Formula, Space group, Method, Remark, Result
CsCl3, Pnma, "a calculation of effective masses (r2SCAN on HSE06's structure, without spin-orbit coupling)", or more, electron mass in the heaviest direction 50 mₑ; hole mass in the heaviest direction 50 mₑ
Cs5Te3, I4/m, r2SCAN meta-GGA, or more, electron mass in the heaviest direction 50 mₑ
ScInTe3, Cmc21, r2SCAN+rVV10, or more, electron mass in the heaviest direction 50 mₑ